DFT results

We ran HSE06+D3 on Ga4SnSb2Te (I-42m, tetragonal) and found that its total magnetic moment per atom is 0.0 μB/atom.
When NaSc(SO4)2 (C2/m) is calculated with r2SCAN+rVV10, the total magnetic moment per atom is 0.0 μB/atom.